With DFT (r2SCAN), we obtain for an O atom (bonded to 4 Zn; 2.43 Å from the defect) at an O vacancy (charge 0; the missing O was bonded to 1 In, 1 Ga and 2 Zn; nearest metals Zn at 1.5 Å, Ga at 2.0 Å, Zn at 2.3 Å, In at 2.9 Å and Ga at 3.3 Å) in a-InGaZnO4 (remark: such values missed their lab check; a learned potential made the glass) a C_Q(¹⁷O) of -1.61 MHz and an asymmetry parameter η of the electric field gradient tensor of 0.66.